At the GGA-PBEsol level, an atomically thin sheet of ordered Al0.5Ga0.5Te0.5Se0.25S0.25 shows a ΔE_mix vs. isostructural 2D Al4Te2SeS and 2D Ga4Te2SeS of -17.80 meV/atom.